Computed values

| Formula | Symmetry | System | Theory | Remark | Result |
|---|---|---|---|---|---|
| ordered TiZrSi₀.₅Ge₀.₅ | No. 38 | m/n superlattice, m = 1, n = 1 | r2SCAN | - | mean density of states in a window of roughly ±0.4 eV centred on EF 1.073 states/eV per atom |
| Ba1 O6 Ru1 Sr1 Ti1 | No. 99 | m/n superlattice, m = 1, n = 1 | LDA | doubtful | mean density of states in a window of roughly ±0.4 eV centred on EF 0.371 states/eV per atom; maximum local spin moment 0.000 μ_B |